DFT results

compound & functional & remark & valence-band edge of CdGeAs$_2$ above that of MgGeAs$_2$ [eV] & conduction-band edge of CdGeAs$_2$ above that of MgGeAs$_2$ [eV] \\
\hline
I-42d CdGeAs2(100) on I-42d MgGeAs2(100), fit 2 & r²SCAN+rVV10 with dielectric-dependent hybrid r²SCAN band edges & not checked against measurements & 0.44 & -0.79 \\